## Fe4ScGd (F-43m, No. 216)
SevenNet-0 (machine-learned potential) results
bulk elastic modulus: 86 GPa

## Li2LuCl5 (I4/m), -2.25% uniaxial strain along [110]
LDA results
remark: doubtful
effective mass of electrons: 1.05 m0

## BaSr2Hf3O9 (P-3m1)
r2SCAN results
effective mass of electrons: 0.48 m0

## Pb2TiNbO6 (P4/mmm), at 5 GPa
PBEsol results
volume change: -2.463 %